VRh3Al2 (space group P4/mmm) by r²SCAN => mean Bader basin volume (V) 10.1 Å³, mean Bader basin volume (Rh) 20.1 Å³, mean Bader basin volume (Al) 4.9 Å³
Sc<sub>3</sub>HfGeSi<sub>7</sub> (space group Pmm2) by r²SCAN => mean Bader basin volume (Sc) 10.6 Å³, mean Bader basin volume (Hf) 13.7 Å³, mean Bader basin volume (Ge) 21.6 Å³, mean Bader basin volume (Si) 19.2 Å³
Hg<sub>3</sub>H<sub>2</sub>As<sub>2</sub>O<sub>8</sub> (space group C2/c) by r2SCAN+rVV10 => mean Bader basin volume (Hg) 21.4 Å³, mean Bader basin volume (H) 1.2 Å³, mean Bader basin volume (As) 7.8 Å³, mean Bader basin volume (O) 14.6 Å³
RbTl<sub>2</sub>AuO<sub>2</sub> (space group Pnnm) by r2SCAN+rVV10 => mean Bader basin volume (Rb) 24.8 Å³, mean Bader basin volume (Tl) 30.7 Å³, mean Bader basin volume (Au) 29.2 Å³, mean Bader basin volume (O) 13.4 Å³
Tl<sub>3</sub>InPu<sub>2</sub>Te<sub>6</sub> (space group C2/m) by r2SCAN+rVV10 => mean Bader basin volume (Tl) 32.3 Å³, mean Bader basin volume (In) 20.4 Å³, mean Bader basin volume (Pu) 23.6 Å³, mean Bader basin volume (Te) 41.9 Å³
LaBiSb (space group Cmcm) by r2SCAN+rVV10 => mean Bader basin volume (La) 23.8 Å³, mean Bader basin volume (Bi) 36.1 Å³, mean Bader basin volume (Sb) 32.0 Å³
CaZrAs (space group P4/nmm) by r²SCAN => mean Bader basin volume (Ca) 14.8 Å³, mean Bader basin volume (Zr) 20.0 Å³, mean Bader basin volume (As) 35.4 Å³
Gd4OsBr4 (space group C2/c) by r2SCAN+rVV10 => mean Bader basin volume (Gd) 19.8 Å³, mean Bader basin volume (Os) 33.3 Å³, mean Bader basin volume (Br) 35.0 Å³
ordered Ba<sub>0.8</sub>Ca<sub>0.2</sub>Mg (space group P4/mmm) by r²SCAN => mean Bader basin volume (Ba) 36.4 Å³, mean Bader basin volume (Ca) 19.4 Å³, mean Bader basin volume (Mg) 46.4 Å³
Ag<sub>2</sub>In<sub>8</sub>Ga<sub>3</sub> (space group Cmmm) by r²SCAN => mean Bader basin volume (Ag) 22.6 Å³, mean Bader basin volume (In) 25.5 Å³, mean Bader basin volume (Ga) 21.0 Å³
MnP-type RhGe by r²SCAN => mean Bader basin volume (Rh) 16.5 Å³, mean Bader basin volume (Ge) 13.7 Å³
BaSr<sub>2</sub>MgO (space group P4/mmm) by r2SCAN+rVV10 => mean Bader basin volume (Ba) 33.4 Å³, mean Bader basin volume (Sr) 24.0 Å³, mean Bader basin volume (Mg) 55.6 Å³, mean Bader basin volume (O) 18.3 Å³
V<sub>12</sub>Zn<sub>3</sub>Si (space group Pmmm) by r²SCAN => mean Bader basin volume (V) 12.3 Å³, mean Bader basin volume (Zn) 16.2 Å³, mean Bader basin volume (Si) 18.0 Å³
VPtGa (space group P2<sub>1</sub>/m) by r²SCAN => mean Bader basin volume (V) 10.8 Å³, mean Bader basin volume (Pt) 20.4 Å³, mean Bader basin volume (Ga) 12.6 Å³
Tl2Pb7 (space group P-31m) by r²SCAN => mean Bader basin volume (Tl) 30.2 Å³, mean Bader basin volume (Pb) 31.2 Å³
ordered Hg<sub>0.5</sub>Zn<sub>0.5</sub>S (space group Pna2<sub>1</sub>) by r²SCAN => mean Bader basin volume (Hg) 24.4 Å³, mean Bader basin volume (Zn) 13.3 Å³, mean Bader basin volume (S) 26.2 Å³